With CAM-B3LYP, we obtain for Lu2ScAlO6 (C2/m) a theoretical smallest direct gap of 8.751 eV.